DFT results

Ir2MgLa2Ba2O12 (space group R-3) by r²SCAN (remark: the magnetic order is undecided) => net magnetization 0.00 Bohr magnetons per atom
MoNbBa2O6 (space group I41/amd) by r²SCAN => modulus of elasticity in shear 102 GPa, Young modulus 255 GPa